crystal & system & method & remark & result \\
\hline
gaseous In(NH2)(NHtBu) & name: amido(tert-butylamido)indium & ωB97M-V//ωB97X-D3(BJ) & not checked against measurements & adiabatic EA 1.90 eV \\
gaseous TaOCl & name: chlorooxotantalum & B2GP-PLYP-D3(BJ)//ωB97X-D3(BJ) & not checked against measurements; a ground state's spin is unsure; lacks the spin-orbit correction; lacks much of the ion's spin-orbit lowering & adiabatic EA 1.72 eV \\
gaseous Ta(OH)(OtBu)2 & name: bis(tert-butoxo)(hydroxo)tantalum & ωB97M-V//ωB97X-D3(BJ) & not checked against measurements; the ion is at best metastable & adiabatic EA -0.33 eV \\
gaseous CuCp(NCMe) & name: (acetonitrile)(cyclopentadienyl)copper & ωB97M-V//ωB97X-D3(BJ) & not checked against measurements; the ion may have a lower form & adiabatic electron affinity (AEA) for forming the rearranged anion 0.17 eV \\